DFT results

When the reaction C=C + HBr → C(Br)-CH of one molecule with one C=C bond in hydrogenated amorphous carbon (a-C:H, 36 at.% H, C₉₆H₅₄ cell) (at one 1.34 Å bond picked for a low transition state, with the attacked C bonded to 3 C, and the double bond's other C to 1 H and 2 C at angles of 119° and 126° to the bond, in the product) is calculated with r2SCAN+rVV10 (remark: the glass is a bond-switching model), the net Bader charge of the carbon atom under attack is 0.03 e, the Bader charge of the double bond's other C is 0.03 e, the Bader charge of the bromine from the molecule is -0.23 e and the Bader charge on the transferred H atom is 0.02 e.